Calculated properties

perovskite-type CaTiO<sub>3</sub> with 2 In on the Ti sublattice and 1 vacancy on the O sublattice per 8 formula units (lowest arrangement found, stress-free, space group P1, pseudocubic axes a ≤ b ≤ c) was studied in DFT (LDA) (remark: not checked against measurements; the cell is polar, so this may be a frozen ferroelectric's response; includes local shifts around the defects), where its polarization P from ionic displacements and formal charges equals 7.3 μC/cm². The Mo-O pair (Mo on Ru's site and interstitial O) in Ru in P63/mmc (96-site supercell, 3.12 Å apart, sharing 2 host neighbours, O beside 4 Ru) was studied in DFT-r2SCAN, where its closest O-Ru contact equals 1.88 Å. Within DFT-r2SCAN, an In atom (bonded to 5 O; to 6 O without the defect; 2.41 Å from the defect) at an O vacancy holding one H (charge +1; as H on metal; the missing O was bonded to 3 In and 1 Zn; nearest metals In at 2.1 Å, In at 2.2 Å, Zn at 2.2 Å, In at 2.4 Å and Ga at 2.9 Å) in amorphous In-Ga-Zn oxide (In:Ga:Zn = 3:1:1) (remark: not checked against measurements; a learned potential made the glass; without the cell's charged background, about 0.2 eV higher per unit of positive charge; with the core hole its sign may differ) is found to have an initial-state indium 1s core-electron binding energy minus its mean value in the film without defects of 0.37 eV and an In 1s binding energy shift in the initial-state approximation, relative to the same atom without the defect of 0.48 eV. Within harmonic transition-state theory on optB88-vdW//rev-vdW-DF2, SiHCl<sub>3</sub>* → SiHCl<sub>2</sub>* + Cl* on Br-precovered, Si-terminated TaSi<sub>2</sub>(10-12) (7.9 Br/nm²) (1.53 nm² cell) (remark: the same calculation in rev-vdW-DF2 missed its lab check on clean surfaces' barriers; the surface itself rearranges; the layer rearranges into a lower form than its reference; the layer rearranges into a higher form than its reference, and a lower one may exist; the layer has a lower arrangement that the search missed; may include a further rebuilding of the surface; only an estimate, as no saddle converged) is found to have a log10 of the reverse reaction rate per site in s⁻¹ at unit coverages and 300 °C of 1.0. Ge on Si's site next to Pt on Si's site in diamond cubic Si in Fd-3m (net spin 1 μB at charge +1 and 0 μB at charge 0) was studied in DFT-HSE06 (remark: the spin is unsure; the pair isn't bound at some charges; the carrier changes its orbital on the way; such barriers missed their lab check, and real ones can be far lower), where its Marcus hole-capture barrier, q = 0 equals 0.06 eV. Within DFT-r2SCAN, C on the O site (C<sub>O</sub>) in rock-salt MgO (net spin 1 μB at charge +3 and 2 μB at charge +2, in a metastable form at charge +3) (remark: it has rearranged away from the named sites; one charge is never the lowest (negative U); one vibration describes it poorly; from an extrapolated curve; such barriers missed their lab check, and real ones can be far lower) is found to have a Marcus activation energy for electron capture by the defect in charge state +3 of 1.36 eV and a Marcus hole-capture barrier, q = +2 of 0.29 eV. diffusion of tin along the Σ3 (111)[1-10] symmetrical tilt grain boundary in face-centered cubic rhodium was studied in DFT-PBEsol (remark: the same calculation in r2SCAN missed its lab check), where its relative energy of substitutional Sn, referenced to the most stable Sn state there equals 0.00 eV and its excess energy of the Sn_Rh–V_Rh defect complex over the most favorable Sn state there equals 1.50 eV. The reaction O-H* + O-Al(NMe2)2* → (O)2Al(NMe2)* + HNMe2 (later ligand exchange; following O-H* + Al(NMe2)3 → O-Al(NMe2)2* + HNMe2; the grafted Al is bonded to one O and one OH of the surface) on a-SiO<sub>2</sub> slab with a surface OH concentration of 4.1 per nm² (1.45 nm² cell) was studied in RPBE//r2SCAN+rVV10 (remark: not checked against measurements; one patch of a glass that a learned potential made), where its reaction energy to the separated products, at the best site found equals -0.30 eV. Ba on the In site (Ba<sub>In</sub>) in ordered In<sub>0.5</sub>Al<sub>0.5</sub>P in No. 115 was studied in DD-RSH-CAM (remark: a charge may not be stable; this method missed its lab check on levels), where its zero-phonon line energy E<sub>ZPL</sub> for capture of an electron by the defect with charge 0 equals 1.59 eV, its structural relaxation energy after a defect of charge 0 captures an electron equals 0.29 eV, its average phonon energy for electron capture in charge state 0 equals 26 meV, its lower bound on the HR factor for electron capture at charge 0 equals 11.2, its classical CC-diagram barrier to nonradiative electron trapping by a defect of charge 0 equals 1.45 eV and its PL peak position for radiative electron capture by the 0 charge state equals 1.30 eV. Within r2SCAN+rVV10, a shorted metal-ferroelectric-metal structure of Pca2_1 Hf<sub>0.5</sub>Zr<sub>0.5</sub>O<sub>2</sub>(001) with W(110) as top and bottom electrodes (8 cation planes thick, ordered alloy, bcc W strained to fit the film, abrupt single-domain model, polarization counted from cubic fluorite, with Ti in place of the metal of the electrode's first plane at its top interface, polarized toward the top interface) (remark: not checked against measurements; a band edge is near the Fermi level in r2SCAN+rVV10, so carriers may spill into the film) is found to have a zero-field surface-normal polarization of the local structure at mid-thickness (cubic fluorite taken as P = 0) of 43.0 μC/cm² and a displacement field D in the middle of the film of 40.1 μC/cm². gaseous Sn(nBu)Cl3 (name: butyltrichlorotin) was studied in binary-encounter-Bethe (BEB) theory on G0W0 levels//ωB97X-D3(BJ) (remark: not checked against measurements), where its total cross section for ionization by electron impact at 12 eV equals 0.201 Å², its total cross section for ionization by electron impact at 15 eV equals 3.13 Å², its total cross section for ionization by electron impact at 20 eV equals 9.20 Å², its total cross section for ionization by electron impact at 30 eV equals 17.6 Å², its total cross section for ionization by electron impact at 50 eV equals 24.1 Å² and its total cross section for ionization by electron impact at 70 eV equals 25.1 Å². Within PBEsol on r2SCAN+rVV10 geometries, an unsupported (0001) film of hexagonal (P-3m1) La<sub>2</sub>O<sub>3</sub>, 6 cation layers thick (indexed on a 3.9 × 3.9 × 6.1 Å cell, 2×2 cell, bare, doped with 1 Al for La per 53 Å² cell, dopants in the second cation layer) (remark: the same calculation in r2SCAN+rVV10 missed its lab check) is found to have a segregation energy E<sub>seg</sub> relative to the slab centre (negative = favourable) of -0.187 eV per Al. Within r2SCAN ΔSCF on r2SCAN+rVV10 geometries, a surface Ta atom (bonded to 5 O, and to O of the adsorbate; 1.9 Å below the adsorbate-free surface's top heavy atom) beside reacted acetic acid (split into C2H3O2 (on Ta) and H (on O)) on amorphous Ta2O5 with 4.7 OH per nm² (coverage 0.79 per nm²) (remark: its lab check passed, but had no case like this; one small patch, and a learned potential made the glass; the surface is metastable, as it has a lower form; other products may be lower; less sure for a transition metal in a compound) is found to have a Ta 4f7/2 core-level shift with respect to the substrate line of 0.10 eV, a Ta 4f7/2 core-level shift excluding final-state screening, relative to the same line of the substrate of -0.05 eV and a screening component of the substrate-referenced tantalum 4f7/2 binding-energy shift of 0.15 eV. Cu at the coincidence interface of Ir(111) with N-terminated wurtzite AlN(000-1) (most stable interstitial site, one solute atom per 0.77 nm², matched at 4:3 surface cells, rotated by 30°, AlN strained by 1% and 1%) was studied in DFT-r2SCAN (remark: not checked against measurements; an idealized interface, with no sites tried inside the AlN), where its energy of the segregated solute minus that of the solute on a substitutional site in bulk Ir equals -0.55 eV. A vacancy–S defect pair (V<sub>O</sub>–S<sub>O</sub>) in baddeleyite-type HfO<sub>2</sub> (on the O site with 3 Hf neighbours at a mean 2.08 Å and the O site with 3 Hf neighbours at a mean 2.08 Å, net spin 1 μB at charge +3 and 0 μB at charge +2, in a metastable form at charge +2) was studied in HISS (remark: it has rearranged away from the named sites; one charge is never the lowest (negative U); the host also self-traps holes; such barriers missed their lab check, and real ones can be far lower), where its classical barrier for hole capture at charge state +2 (configuration-coordinate diagram) equals 0.06 eV and its Marcus hole-capture barrier, q = +2 equals 0.02 eV. Within PW6B95-D3(BJ)//ωB97X-D3(BJ), the reactant complex of the gas-phase ligand exchange Ru(Me-amd)2(CO)2 + AlCl3 → Ru(Me-amd)Cl(CO)2 + Al(Me-amd)Cl2 (singlet; Me-amd: N,N'-dimethylacetamidinate) (remark: not checked against measurements) is found to have a 298 K enthalpy referenced to the isolated reactants of -173.3 kJ/mol. Al-site Ir at the coincidence interface of IrAl(110) on O-terminated α-quartz SiO<sub>2</sub>(0001) (one antisite atom per 1.27 nm², matched at 10:6 surface cells, rotated by 0°, SiO2 strained by 1.4% and -0.6%) was studied in RPBE (remark: the same calculation in r2SCAN missed its lab check; an idealized interface, with no sites tried inside the SiO2; the partner has distorted; the conductor would break within itself first; the fracture surfaces are metastable; the bare oxygen-rich face may have a lower form), where its per-antisite change in the ideal work of separation (Rice–Wang), IrAl fracture surface, negative if embrittling equals -0.89 eV. An ordered monolayer of the carboxylic acid C7H6O2 (R-COOH → RCOO* + H*, R = phenyl, H* on a surface anion) on bare β-Ga<sub>2</sub>O<sub>3</sub>(010) (4.37 molecules per nm², 3 per cell) was studied in r2SCAN+rVV10 on rev-vdW-DF2 geometries (remark: this kind of calculation missed its lab check; such changes were mostly too negative), where its WF shift vs. uncoated substrate (flat-band vacuum-level step) equals -2.16 eV. interstitial Co in amorphous SrTiO<sub>3</sub> (Fermi level at mid-gap) was studied in PBEsol on r2SCAN geometries (remark: not checked against measurements; a learned potential made the glass), where its lowest-energy charge state equals 2 e. Within PBEsol on r2SCAN geometries, the recoil ejection of CuCl from the surface of (111) surface of copper, initially bare, with 18.2 chlorine atoms added per square nanometer (kick along the outward normal to the group CuCl as a whole with ligands that it shared with its neighbours, which has 1 Cu-Cu, 3 Cu-Cl and 2 Cl-Cu bonds to the surface and whose Cu lies 1.75 Å below the highest atom, 0.66 nm² cell at 0 K) (remark: the same calculation in r2SCAN missed its lab check on differences between elements' cohesive energies) is found to have a single-point removal energy of neutral CuCl with no geometry optimization of 3.77 eV. Within HSE06 on r2SCAN geometries, decohesion between adjacent (111) planes in BeSe in No. 216 (with a stepped cut in a cell of 7.31 × 7.31 Å at 60°) (remark: not checked against measurements; may depend on the slab's thickness) is found to have a relaxed W<sub>sep</sub> (two-surface total, lowest-energy r2SCAN geometry found) of 1.566 J/m². the [1-10]-axis Σ11 (332) symmetric tilt CSL boundary with zinc solute atoms in body-centred cubic molybdenum (substituting for Mo, 4.3 solute atoms per nm²) was studied in r2SCAN + Landauer transport (remark: this method missed its lab check on pure metals' clean boundaries; may not be converged), where its segregation-induced change in GB specific resistance equals -0.067 fΩ m², its specific resistance equals 0.847 fΩ m², its mean probability of electron backscattering at the interface equals 50.5 % and its ballistic Landauer conductance per unit area equals 0.5961 ×10¹⁵ S/m². the dissociation of adsorbed CH<sub>3</sub>OH to adsorbed CH<sub>3</sub> and OH on the Ir(111) surface with CH<sub>2</sub>CHCH<sub>2</sub> preadsorbed at a coverage of 2.9 nm⁻² (1.03 nm² cell) was studied in harmonic transition-state theory on optB88-vdW//rev-vdW-DF2 (remark: the same calculation in rev-vdW-DF2 missed its lab check on clean surfaces' barriers; the program warned about an electronic state; a lower path, on which other bonds change too, may exist), where its log10 of the forward rate constant in s⁻¹ at 200 °C equals -7.8, its log10 of the forward rate constant in s⁻¹ at 300 °C equals -4.3, its log10 of the forward rate constant in s⁻¹ at 400 °C equals -1.8, its log10 of the reverse reaction rate per site in s⁻¹ at unit coverages and 300 °C equals -4.1 and its log10(s<sub>r</sub>) at 300 °C, with s<sub>r</sub> the reactive sticking coefficient without blocking by the layer equals -15.1. Within a mean-field microkinetic model on rev-vdW-DF2 (worse than guessing on published processes), thermal CoSi<sub>2</sub> ALD with the precursor [Co(acac)3] pulsed before the co-reactant SiH<sub>2</sub>I<sub>2</sub> on the mixed Co–Si termination of CoSi<sub>2</sub>(110) (doses: 10 Pa for 2 s then 100 Pa for 10 s, with 5 s purges, acac: acetylacetonate) (remark: this model missed its lab check; the model has no sink for the precursor's carbon, so any that stays limits growth; no growth of CoSi2, with solid C favoured; that may be false, as this functional puts deposition too far uphill; not yet steady) is found to have a net growth per cycle of cobalt at a deposition temperature of 100 °C of 0.0057 atoms/nm² and a net growth per cycle of silicon at a deposition temperature of 100 °C of 0.011 atoms/nm².